Simulation summary

formula	case	theory	remark	result
O-precovered Mo(110) (θ = 0.5 ML, threefold hollows, 2×1 structure)	reaction Ru(dmbd)(CO)3 → Ru(dmbd)(CO)2* + CO* (Ru(dmbd)(CO)3 = tricarbonyl(2,3-dimethylbutadiene)ruthenium), supercell area of 1.12 nm²	RPBE//r2SCAN+rVV10	not checked against measurements; the product is barely a minimum	energy of the adsorbed products relative to the separated reactants 0.89 eV
N$_2$H$_4$(ads) → NH$_2$NH(ads) + H(ads) on Ru(0001) at an O precoverage of 11.8 nm⁻²	A = 1.02 nm²	rev-vdW-DF2	not checked against measurements	surface reaction energy ΔE, each adsorbate in its own cell 0.09 eV